bond-breaking step N2H4* → NH2NH* + hydrogen adatom on molybdenum (321) with a preadsorbed CH2CHCH2 density of 2.7 nm⁻², 1.11 nm² cell / harmonic transition-state theory on optB88-vdW//rev-vdW-DF2 (remark: the same calculation in rev-vdW-DF2 missed its lab check on clean surfaces' barriers; any barrier to entering the layer is left out) / log10 of the reaction probability per collision from the gas (300 °C, if the layer doesn't block it): 0.0
the reaction HCOOH* → HCOO* + H* on Rh(111) precovered with 1.9 acac per nm², 1.57 nm² cell, acac: acetylacetonate / harmonic transition-state theory on rev-vdW-DF2 (remark: this method missed its lab check on clean surfaces' barriers; any barrier to entering the layer is left out) / log10 of the reaction probability per collision from the gas (300 °C, if the layer doesn't block it): 0.0
the reaction NH3* → NH2* + H* on Ir(211) precovered with 1.8 CH2CHCH2 per nm², 1.09 nm² cell / harmonic transition-state theory on optB88-vdW//rev-vdW-DF2 (remark: the same calculation in rev-vdW-DF2 missed its lab check on clean surfaces' barriers; any barrier to entering the layer is left out) / log10 of the reaction probability per collision from the gas (300 °C, if the layer doesn't block it): -0.4
the reaction HCOOH* → CHOH* + O* on Ru(10-15) precovered with 2.4 Me-amd per nm², 1.69 nm² cell, Me-amd: N,N'-dimethylacetamidinate / harmonic transition-state theory on optB88-vdW//rev-vdW-DF2 (remark: the same calculation in rev-vdW-DF2 missed its lab check on clean surfaces' barriers; any barrier to entering the layer is left out) / log10 of the reaction probability per collision from the gas (300 °C, if the layer doesn't block it): -2.6